Computed values

When an F atom (bonded to Hf of the surface) of reacted SiF4 (split into F3Si (on Hf and O) and F (on Hf)) on fluorinated monoclinic HfO2(001), with 7.6 bridging F per nm² (coverage 0.95 per nm²) is calculated with PBEsol ΔSCF on r2SCAN+rVV10 geometries (remark: not checked against measurements; one of several forms of this termination; the surface is metastable, as it has a lower form; other products may be lower), the F 1s XPS chemical shift referenced to the F atom bonded to Si in the free SiF₄ molecule is -4.64 eV.